CuK₄RbAs₂ [R3̄m] by r2SCAN0 -> calculated Eg 2.21 eV
ZnAg₂GeSe₃Te [Ama2] by sX-LDA -> calculated Eg 0.00 eV
C₇H₉NO₆S [P1̄], at 1 GPa by HSE06+D3(BJ) -> calculated Eg 4.14 eV
CaSrF₄ [Cmcm] by HSE06 -> calculated Eg 7.44 eV
SiO₂ [P2₁] by LDA -> calculated Eg 5.84 eV [expt.: SiO2 (phase not stated): band gap = 9.0 eV (300 K)]
C₁₄H₁₄N₄O₆ [P1̄], at 3 GPa by r2SCAN+rVV10 -> calculated Eg 2.20 eV
Bi₂Ba₃P₄ [C2/c], constrained to the Ba₃In₂P₄ lattice by HSE06 -> calculated Eg 0.00 eV
hexagonal C40 TiSi₂, at 1.5 GPa by WC -> calculated Eg 0.00 eV [expt.: TiSi2 (face-centred orthorhombic, Fddd) at ambient pressure: band gap = 0 eV (a metal, no gap)]
CrMn₂Se₄ [P4̄2m], constrained to the Cu₂CrSe₄ lattice by rev-vdW-DF2 (remark: doubtful) -> calculated Eg 0.00 eV
TeAsI [C2/m] by evGW0@r2SCAN -> calculated Eg 1.13 eV
AlGa₂Mn₅ [I4/mmm] by HSE06 (remark: not the ground state) -> calculated Eg 0.00 eV
Ta₂Hf₃SbN₆ [P3m1] by SOGGA -> calculated Eg 0.00 eV
TiReS3Se [R3m] by HSE06+D3(BJ) -> calculated Eg 0.00 eV
SnNbTiHf [P4mm] by HSE12 -> calculated Eg 0.00 eV
Mo₂W₂SeTe₇ [P3m1] by evGW0@PBEsol -> calculated Eg 0.76 eV
Mo₂S₃ [P2₁/m], +2.25% biaxial strain parallel to (001), zero out-of-plane strain by AM05 -> calculated Eg 0.00 eV